DFT results

Ge–Ge bond scission by OH⁻ in water for the germanium model cluster Ge(GeH3)(OH)2–GeH3, 1 extra explicit H2O, 1 M etchant, associative mechanism by PBE0-D3(BJ)/SMD//B3LYP-D4 (remark: this method missed its lab check; the change with temperature is unreliable; with so few waters the barrier may be far off; ωB97M-V's barriers for Ge and SiGe are far above those from measured etch rates) => log10 of the Eyring rate per bond in s⁻¹ (80 °C, 1 mol/L of etchant) 3.7
anatase TiO2 (space group I41/amd), F on O's site next to N on O's site, charge +1, spin 1/2, about Cs symmetry, nucleus: O with 3 Ti at 1.91 to 2.00 Å, 2.79 Å from the atom with the most spin, mean of 2 alike by DD-PBE0 on HSE06 geometries (remark: this charge is never the stable one) => isotropic ¹⁷O hyperfine coupling a -8.79 MHz, axial ¹⁷O hyperfine coupling b (A∥ = a + 2b) -5.51 MHz, quadrupole coupling eQVzz/h of ¹⁷O -0.87 MHz, net spin on the atom (in its Voronoi cell) 0.033 electrons
a-Al2O3 on (-201)-oriented β-Ga2O3, O atom (bonded to 3 Al at 1.71 to 1.95 Å; 2.1 Å from the defect's centre; 0.9 Å into the amorphous Al2O3 from the interface) at an O vacancy (charge +2; 1.9 Å into the amorphous Al2O3 from the interface) in a stack by HSE06 (remark: one small model of the interface; the glass has partly ordered) => intrinsic-atomic-orbital (IAO) charge of O (ground state) -0.88 e
(2×1) Ge(100) with one iodine atom chemisorbed on each atom of the surface dimers, etch step F2(g) → F (on a further I) + F (on a further I), with none of the surface's bonds parted, and I-I formed (the first reaction of F2 near the Ge-Ge dimer bond of (*Ge)2(*GeI)GeI), 1.28 nm² slab model by rev-vdW-DF2//r2SCAN+rVV10 (remark: not checked against measurements) => reaction energy (from the separated reactants to the product) -2.21 eV
hydroxylated wurtzite ZnO(0001), with 5.6 bridging OH per nm², Sn atom (in C3H9O3Sn; bonded to 3 O, and to 2 O of the surface) of the adsorbed product of the step O-H* + Sn(OMe)4 → O-Sn(OMe)3* + MeOH, coverage 0.92 per nm² by r2SCAN+rVV10 (remark: the slab has an unscreened polarization field; the product may have lower forms) => shortest bond length Sn-O 1.97 Å, longest bond length Sn-O 2.08 Å, shortest bond length Sn-O (to the surface) 1.95 Å, longest bond length Sn-O (to the surface) 2.09 Å, height above the adsorbate-free surface's top heavy atom 1.4 Å
the aqueous cleavage of the Si-N bond of Si(OSiH3)(NH2)2-NHSiH3 (a cluster model of silicon oxynitride) by HF with HCl, 3 further explicit waters, etchant at 1 mol/L, its parts already together, associative path by r2SCAN-D4/SMD//B3LYP-D4 (remark: this method missed its lab check; probably overstates the barrier, as another protonated group would leave first; ωB97M-V's Si-N barriers are far below those from measured etch rates) => Gibbs energy barrier at 25 °C (largest rise from the reactants or any minimum reached first) 30.4 kJ/mol, log10 of the Eyring rate per bond in s⁻¹ (25 °C, 1 mol/L of preassociated etchant) 7.5
sapphire (Al2O3), Cl–Zr complex (Cl_{O}–Zr_{Al}), lowest-energy structure taken separately for each charge by HSE06 (remark: the spin is unsure; not checked against measurements) => relaxation volume (charge 0) 24.3 Å³
otherwise chlorine-covered, 2×1-reconstructed (001) surface of silicon, reaction B(CH3)3(g) → B(CH3)2* + CH3* (dissociative adsorption) at the two atoms of one dimer (bare Si and bare Si), lateral cell size 2.36 nm² by r2SCAN+rVV10 (remark: not checked against measurements) => adsorption energy before reaction (negative if bound) -0.38 eV, reaction energy (from the separated reactants to the product) -2.29 eV
bare (10-10) face of beta-Si3N4, surface Si atom (bonded to 3 N, and to S of the adsorbate; 0.2 Å above the adsorbate-free surface's top heavy atom) beside intact adsorbed H2S, 0.76 nm⁻² coverage by HSE06 ΔSCF on r2SCAN+rVV10 geometries (remark: its lab check passed, but had no case like this) => core-level Si 2p3/2 binding energy (from the vacuum level of the adsorbate-free surface, calibrated to one measured line) 108.31 eV, core-level Si 2p3/2 binding-energy shift (relative to the substrate's own line) 0.87 eV
an adatom of Ni on free-standing monolayer MoS2 (2H) under 4% biaxial tension by r2SCAN+rVV10 (remark: not checked against measurements) => binding energy of the free neutral atom to the sheet (positive if bound) 3.44 eV
ZnInGaO4 (space group R3m), Ga-site Co, ordered configuration, charge state 0, spin S = 2/2 by HSE06 (partly with r2SCAN force constants) + T-matrix (remark: not checked against measurements; leaves out scattering by the defect's spin or reorientation; the real, disordered material conducts heat much less well) => lowest resonant phonon-scattering frequency (sharp or broad, from the scattering phase shifts) 5.4 THz
W atom dissolved interstitially in amorphous TiO2, q = +4 e, Fermi level in mid-gap, arithmetic mean over the global-minimum sites of the cells by HSE06 on r2SCAN geometries (remark: not checked against measurements; a learned potential made the glass; charge or spin leaves the guest in some cells) => solution energy (against a free W atom) -11.82 eV
distorted form of the adsorbate-free c-TaN(100) surface, Zr atom (bonded to 4 N, and to N of the surface) of intact adsorbed Zr(NEtMe)4, 0.65 nm⁻² coverage by RPBE ΔSCF on r2SCAN+rVV10 geometries (remark: not checked against measurements; the thin slab distorts; the surface is metastable, as it has a lower form; the slab is probably too thin, so it may be 0.4 eV off; less sure for a transition metal in a compound) => core-level Zr 3d5/2 binding-energy shift (relative to Zr bonded to 4 N in gaseous Zr(NEtMe)4, after adding the adsorbate-free surface's work function) -1.38 eV
clean (111) surface of platinum, C atom (in C4H10AlO; bonded to H, O and 2 C) of the adsorbed product of the step AlMe2(OiPr) → AlMe(OiPr)* + Me*, 0.94 nm⁻² coverage by RPBE ΔSCF on r2SCAN+rVV10 geometries (remark: its lab check passed, but had no case like this; the program warned about the relaxation's electronic state; the product may have lower forms) => core-level C 1s binding energy (from the Fermi level, calibrated to one measured line) 285.44 eV
single hafnium adatom at an A-type step, with its square microfacet, on Pd(111) by transition-state theory on r2SCAN+rVV10 with PBEsol's prefactor (remark: this method missed its lab check on barriers; the adatom is metastable, as it's lower once it enters or rearranges the surface; the slab's magnetism may be an artefact) => rate per path of descending the step by a hop (25 °C) 5.1e-13 s⁻¹, rate per path of descending the step by a hop (100 °C) 4.4e-08 s⁻¹, rate per path of descending the step by a hop (250 °C) 0.019 s⁻¹, rate per path of descending the step by a hop (400 °C) 25 s⁻¹
amorphous In-Ga-O with In:Ga = 1:5, O atom (neighbours Ga at 1.82 Å (which has 5 O), Ga at 1.85 Å (5 O)), undefected host, quenched structure no. 5, broadening width 1 eV, energies corrected to reproduce the experimental peak in ZnO by r2SCAN with a full core hole (remark: not checked against measurements; a learned potential made the glass) => peak cross-section of the O K-edge absorption (1st of 3 peaks) 1.28 Mb, peak cross-section of the O K-edge absorption (2nd of 3 peaks) 0.68 Mb, peak cross-section of the O K-edge absorption (3rd of 3 peaks) 0.49 Mb